{"compound": "gas-phase dissociative electron attachment e⁻ + ZnMe(NCO) → Zn(NCO)⁻ + CH3", "method": "ωB97M-V//ωB97X-D3(BJ)", "remark": "not checked against measurements", "minimum energy thermochemically required for the reaction at 0 K [eV]": 1.10}
{"compound": "hexagonal lanthanum oxide", "space_group": "P-3m1", "system": "V_La defect, overall spin moment 0 μB when the defect charge is -1, 1 μB when it is -2, metastable arrangement when it is -2", "method": "HISS", "remark": "one charge is never the lowest (negative U); this method missed its lab check", "(-1/-2) double acceptor level above the valence band [eV]": 2.72, "(-1/-2) double acceptor level below the conduction band [eV]": 3.17}
{"compound": "an O vacancy in amorphous In-Ga-Zn oxide (In:Ga:Zn = 1:1:2)", "system": "mean over sites", "method": "r²SCAN", "remark": "a learned potential made the glass; not checked against measurements; the RPA puts such levels lower in energy; some of its traps are shallow in r2SCAN, and may ionise in a larger cell", "(+2/0) transition level below the conduction band [eV]": -0.16, "(+2/0) charge transition level below the conduction band minimum, after any downhill hop in each charge state [eV]": -0.24, "ε(+2/0) referenced downward from E_CBM, both charge states constrained to one site [eV]": -0.09}
{"compound": "clean (010)-oriented NiSi surface (Pnma convention, b shorter than a and c)", "system": "surface Ni atom (bonded to H and 4 Si, and to Al of the adsorbate; 0.1 Å above the adsorbate-free surface's top heavy atom) beside reacted AlHMe2 (split into CH4Al (on Ni and Si) and CH3 (on Si)), at a coverage of 0.89/nm²", "method": "r2SCAN ΔSCF on r2SCAN+rVV10 geometries", "remark": "its lab check passed, but had no case like this; the thin slab distorts; the surface is metastable, as it has a lower form; its calibration, in a metal, may not carry over; other products may be lower", "Ni 2p3/2 core-electron binding energy (CEBE) from EF on a scale anchored to one measured line [eV]": 853.48}
{"compound": "Si44N62H26 model of a-SiN:H with 20% hydrogen content", "system": "reaction Si-H + HF → Si-F + H2 of one molecule with one Si-H bond, at one 1.48 Å bond selected for a low transition-state energy, attacked Si coordinated by H (1.48 Å) and three N (1.69, 1.72 and 1.78 Å), leaving H by 1 Si", "method": "PBE0-D3(BJ) on r2SCAN+rVV10 geometries", "remark": "the same calculation in r2SCAN+rVV10 missed its lab check on reaction energies; the glass is a bond-switching model", "overall reaction energy from the separated molecule and glass to the reacted glass and gaseous by-product (negative if exothermic) [eV]": -1.35}
{"compound": "gaseous GeMeBr2", "system": "name: dibromo(methyl)germanium", "method": "PBE0-D3(BJ)//ωB97X-D3(BJ)", "remark": "not checked against measurements", "vertical ionization energy [eV]": 8.47, "ionization energy (adiabatic) [eV]": 7.48, "EA_v [eV]": 2.04, "adiabatic electron affinity EA_ad [eV]": 2.87, "vertical detachment energy (VDE) of the anion [eV]": 3.42}
{"compound": "pair of neutral Rb and Lu atoms in vacuum", "system": "lowest-energy state found, with respect to the isolated atoms", "method": "scalar-relativistic CCSD(T)", "remark": "not checked against measurements", "interaction energy ΔE_int at 2.8 Å [eV]": 0.677, "interaction energy ΔE_int at 3 Å [eV]": 0.370, "interaction energy ΔE_int at 3.25 Å [eV]": 0.114}
{"compound": "ZrCuSi2", "space_group": "P4/nmm", "system": "r2SCAN structure", "method": "HSE", "ρλ along the a axis at constant λ [×10⁻¹⁶ Ω m²]": 13.1, "ρ₀λ product along c (constant mean free path approximation) [×10⁻¹⁶ Ω m²]": 23.0, "resistivity × mean free path (constant MFP, based on direction-averaged conductivity) [×10⁻¹⁶ Ω m²]": 15.3}
{"compound": "cubic AlSc", "space_group": "Pm-3m", "system": "random vacancies on the Sc sublattice, 6.1 defects per 100 lattice sites, i.e. 12% of the Sc sublattice, static lattice, directionally averaged", "method": "PBEsol + Kubo-Greenwood", "remark": "not checked against measurements", "residual (zero-temperature) resistivity [micro-ohm cm]": 100, "residual electrical resistivity normalized by defect concentration [μΩ cm per % of sites]": 16}
{"compound": "B-substituted wurtzite Al0.75Sc0.25N (8.33% cation-site substitution)", "system": "(0001) film, 0% epitaxial strain, one Al32Sc12B4N48 SQS supercell", "method": "r2SCAN+rVV10", "mean qB(Al) [e]": 2.49, "mean qB(B) [e]": 2.25, "mean qB(Sc) [e]": 1.88, "mean qB(N) [e]": -2.32}
{"compound": "gaseous [Zn(SiH3)2]2", "method": "PBE0-D3(BJ)", "permanent electric dipole moment [D]": 1.04, "highest occupied molecular orbital eigenvalue, ε_HOMO [eV]": -7.11, "theoretical HOMO-LUMO separation [eV]": 4.54, "ZPE correction to the electronic energy [kJ mol⁻¹]": 255.4, "standard molar entropy at 298 K [J/(mol K)]": 547, "calculated harmonic wavenumber of the strongest IR absorption band [cm^-1]": 842}
{"compound": "Pca2_1 HfO2 (111) slab in vacuum (8 cation layers)", "system": "polarization along c, 1 OH⁻ adsorbed on the positive surface and 1 H⁺ on the negative surface per 45 Å² cell", "method": "r2SCAN+rVV10", "remark": "not checked against measurements", "cation Bader charge averaged over cation layer 7 (layer 1 at the positive polar face) [e]": 2.67, "cation Bader charge averaged over cation layer 8 (layer 1 at the positive polar face) [e]": 2.64}
{"compound": "gas-phase dissociation InMe(iPr) → InMe + iPr", "method": "r2SCAN-D4//ωB97X-D3(BJ)", "remark": "not checked against measurements", "bond dissociation energy (BDE) at 0 K [eV]": 0.67}
{"compound": "rhombohedral tin triphosphide", "space_group": "R-3m", "method": "r2SCAN + Boltzmann transport with electron-phonon scattering", "remark": "this method missed its lab check on Hall coefficients for a constant mean free path", "ordinary RH at 295 K (H ∥ a, low-field limit, negative if electron-like) [×10⁻¹⁰ m³/C]": -10.2, "weak-field ordinary Hall constant at 295 K for a c-axis field (positive if hole-like) [×10⁻¹⁰ m³/C]": -6.88, "direction-averaged ordinary low-field Hall coefficient RH at 295 K (negative for electrons) [×10⁻¹⁰ m³/C]": -9.09, "μ_Hall (295 K, e-ph scattering only, from direction-averaged quantities) [cm²/Vs]": 34}
{"compound": "oxygen vacancy in free-standing single-layer BiOCl", "method": "r2SCAN+rVV10", "remark": "one charge is never the lowest in HSE06 (negative U); such values missed their lab check", "(0/-1) acceptor level above the valence band [eV]": 3.38, "(0/-1) acceptor level below the conduction band [eV]": -0.18, "ε(0/-1) vs. vacuum [eV]": -4.33, "(-1/-2) double acceptor level above the valence band [eV]": 3.14, "(-1/-2) double acceptor level below the conduction band [eV]": 0.06, "ε(-1/-2) vs. vacuum [eV]": -4.58}
{"compound": "C2/m β-Ga2O3 with 8.33% Lu-for-Ga substitution (3.2×10²¹ dopants per cm³)", "system": "neutral dopant in a periodic supercell, site coordinated by 6 O, undoped r2SCAN lattice parameters, without SOC", "method": "HSE06 on r2SCAN geometries", "remark": "not checked against measurements", "CB group velocity divided by that of the pristine host, corrected for supercell folding and taken at the level one electron per impurity atom would reach": 0.99, "unfolded conduction band (CB) weight at the Fermi level for an electron density equal to the dopant density [%]": 92, "site-projected CB weight on Lu (at the filling level for 1 electron/dopant) [%]": 2.1, "pre-doping CB weight on the replaced atom at EF for 1 e⁻ per dopant [%]": 4.1}
{"compound": "an O vacancy with added H near the interface of amorphous SiO2 on amorphous InGaZnO4 (model 2)", "system": "3.4 Å into the amorphous InGaZnO4 from interface 2", "method": "HISS", "remark": "one site in one model; the passivant doesn't stay bonded at the defect; includes a wider rearrangement of the stack; not checked against measurements", "Eb(H) at constant q = +1 (vs. free H atom, Eb > 0 means bound) [eV]": 3.71, "H binding energy with EF at the conduction band edge of a-InGaZnO4 (free-atom reference, positive = bound) [eV]": 2.84}
{"compound": "low-density amorphous InGaZnO4 (5.53 g/cm³)", "system": "O atom (bonded to 3 In; 3.19 Å from the defect) at an O vacancy holding two H (charge 0; as two H on metals; the missing O was bonded to 2 In and 2 Zn; nearest metals In at 2.0 Å, Zn at 2.2 Å, In at 2.3 Å, Zn at 2.5 Å and Zn at 3.5 Å)", "method": "LAK on r2SCAN geometries", "remark": "such values missed their lab check; a learned potential made the glass", "¹⁷O quadrupole coupling C_Q (eQV_zz/h) [MHz]": 3.56}
{"compound": "BaAu", "space_group": "Pnma", "system": "r2SCAN structure, axes b < c < a", "method": "HSE", "ρλ along the a axis at constant λ [×10⁻¹⁶ Ω m²]": 30.7, "product of bulk resistivity and electron mean free path for current along b, with constant mean free path [×10⁻¹⁶ Ω m²]": 21.5, "ρ₀λ product along c (constant mean free path approximation) [×10⁻¹⁶ Ω m²]": 29.4, "resistivity × mean free path (constant MFP, based on direction-averaged conductivity) [×10⁻¹⁶ Ω m²]": 26.5}
{"compound": "a-Al2O3 with an OH site density of 7.2 sites/nm²", "system": "reaction O-H* + MoO2Cl2 → O-MoO2Cl* + HCl at a full inhibitor layer of (diethylamino)trimethylsilane (bound by SiMe3(NEt2) + H* → SiC3H9* + C4H11N; 2.7 per nm²), cell footprint 1.11 nm², gas pressure set to 10 Pa", "method": "transition-state theory on rev-vdW-DF2//r2SCAN+rVV10", "remark": "not checked against measurements; one patch of a glass that a learned potential made; the slab has a lower form; with estimated vibrations", "lg(r_net / s⁻¹) per site, competing pathways excluded, T = 250 °C": -4.2, "lg(r_net / s⁻¹) per site, competing pathways excluded, T = 400 °C": -3.6, "lg(r_net / s⁻¹) per site, competing pathways excluded, T = 550 °C": -3.1}
{"compound": "amorphous indium gallium zinc oxide with an atomic ratio of In:Ga:Zn = 1:3:6", "system": "O atom (bonded to 1 Ga and 2 Zn; 2.64 Å from the defect) at interstitial H (charge +1; as a hydroxyl; nearest metals Zn at 2.4 Å, Zn at 2.5 Å, Zn at 2.7 Å, Ga at 2.9 Å and In at 2.9 Å)", "method": "r²SCAN", "remark": "not checked against measurements; a learned potential made the glass; without the cell's charged background, about 0.2 eV higher per unit of positive charge; with the core hole its sign may differ", "O 1s binding energy shift in the initial-state approximation, relative to the O mean in the pristine film [eV]": -0.39, "initial-state O 1s core-level binding energy shift relative to the same atom in the defect-free structure [eV]": 0.03}
{"compound": "AlH(CH3)Cl adsorbed on the Al-terminated Al3Ta(110) surface", "method": "rev-vdW-DF2", "adsorption zero-point energy difference, adsorbed minus free state [eV]": 0.03, "adsorbate net charge from Bader charge analysis [e]": -0.81, "adsorbate-induced work function change, one adsorbate per 1.4 nm² [eV]": 0.23, "highest unscaled harmonic adsorbate frequency ω_max [cm^-1]": 2998}
{"compound": "bare tungsten(110)", "system": "reaction Hf(NMe2)4 → Hf(NMe2)3* + NMe2* (Hf(NMe2)4 = tetrakis(dimethylamido)hafnium) at a full inhibitor layer of 1-hexyne (bound by BuCCH → C6H9* + ½ H2; 5.4 per nm²), less one molecule per cell,, cell footprint 1.48 nm², gas pressure set to 10 Pa", "method": "transition-state theory on r2SCAN+rVV10", "remark": "not checked against measurements; from a constrained structure, not a true saddle; the final products' energy is unknown; with estimated vibrations", "lg(r_net / s⁻¹) per site, competing pathways excluded, T = 150 °C": -52.4, "lg(r_net / s⁻¹) per site, competing pathways excluded, T = 250 °C": -43.8, "lg(r_net / s⁻¹) per site, competing pathways excluded, T = 350 °C": -37.8}
{"compound": "surface of dried amorphous SiO2, with exposed Si atoms under strain and 1.4 free OH per square nanometre", "system": "N atom (in C8H24N4Ta; bonded to 2 C and Ta; accepting an H bond from O; one of 4 alike) of reacted Ta(NMe2)5 (split into C8H24N4Ta (on O) and C2H6N (on Si)), at a coverage of 0.69/nm²", "method": "PBEsol ΔSCF on r2SCAN+rVV10 geometries", "remark": "not checked against measurements; one small patch, and a learned potential made the glass; the surface is metastable, as it has a lower form; other products may be lower", "core-level N 1s binding-energy shift (relative to N bonded to 2 C and Ta in gaseous Ta(NMe2)5, the mean over its unlike such atoms) [eV]": 0.60}
{"compound": "cation–anion codoped Pca2₁ ZrO2 (Nb on 3.12% of cation sites, N on 1.56% of anion sites)", "system": "unstressed, one Zr31NbO63N SQS, uniform polarization inversion, SA-type oxygen displacement across the cation planes, Pbcm structure on the path", "method": "DFT-LDA", "remark": "the same calculation in r2SCAN+rVV10 missed its lab check; real films switch at far lower fields", "homogeneous-switching coercive field from the path's steepest slope, forward [MV/cm]": 15.1, "intrinsic coercive field from the maximum slope of the switching path, backward [MV/cm]": 15.2}
{"compound": "cubic rhodium aluminide", "space_group": "Pm-3m", "system": "Al vacancy at the antiphase boundary on (110), 1/2[1-11] translation, with the structure then moved off ideal parallel to the fault plane", "method": "PBEsol on r2SCAN geometries", "remark": "not checked against measurements; the reference site may not be converged", "E_seg at the site nearest the fault plane, negative for binding [eV]": 1.156, "minimum segregation energy among sites near the fault, negative if attractive [eV]": 0.475}
{"compound": "H2S/Si(100)-(2×1) with OH and H on opposite ends of each dimer and every OH on the same side of the row", "system": "associative (non-dissociative) adsorption at 0.85 nm⁻²", "method": "CCSD(T)-corrected RPA+rSE//r2SCAN+rVV10", "remark": "not checked against measurements", "electronic adsorption energy ΔE_ads, exothermic negative [eV]": -0.38}
{"compound": "the reaction C2H2* → CHC* + H* on Co(0001)", "method": "rev-vdW-DF2", "remark": "not checked against measurements", "reaction energy at infinite separation of the adsorbed species [eV]": 0.25}
{"compound": "amorphous In-Zn oxide (In:Zn = 1:2)", "system": "In atom (bonded to 5 O; 3.23 Å from the defect) at interstitial H (charge +1; as a hydroxyl; nearest metals Zn at 2.4 Å, Zn at 2.6 Å, Zn at 2.6 Å, In at 2.7 Å and Zn at 2.8 Å)", "method": "r²SCAN", "remark": "not checked against measurements; a learned potential made the glass; without the cell's charged background, about 0.2 eV higher per unit of positive charge; with the core hole its sign may differ", "In 1s binding energy shift in the initial-state approximation, relative to the In mean in the pristine film [eV]": 0.20, "initial-state In 1s core-level binding energy shift relative to the same atom in the defect-free structure [eV]": -0.06}
{"compound": "amorphous In-Ga-Zn oxide (In:Ga:Zn = 1:3:2)", "system": "Ga atom (bonded to 4 O at 1.84 to 1.87 Å), defect-free, quenched sample 3", "method": "LAK on r2SCAN geometries", "remark": "such values missed their lab check; a learned potential made the glass; the sign means little, as η is near 1", "⁷¹Ga QCC (C_Q) [MHz]": -7.7}
{"compound": "tetragonal copper dialuminide", "space_group": "I4/mcm", "system": "Mo_Cu defect", "method": "r²SCAN", "net Bader charge of molybdenum [e]": -3.09, "local magnetic moment on Mo [Bohr magnetons]": 0.0, "trace of the relaxation volume tensor [Å³]": 9.8, "shortest Mo-Cu interatomic distance [Å]": 2.50, "shortest Mo-Al interatomic distance [Å]": 2.59}
{"compound": "InP(110) surface carrying 1.4 adsorbed chlorine atoms per nm², with no adsorbates beforehand", "system": "1.47 nm² supercell", "method": "r2SCAN+rVV10", "mean net atomic charge (Bader) before modification, surface P that gains 1 added Cl neighbors [e]": -0.82, "mean atoms-in-molecules (AIM) Bader charge after the modification for surface P having 1 added Cl in its coordination shell [e]": -0.12, "initial mean bond distance to back-bonded In neighbors, intact bonds, for surface P that takes up 1 added Cl [Å]": 2.528, "average backbond length to In after the modification for surface P bound to 1 of the added Cl (intact backbonds only) [Å]": 2.597}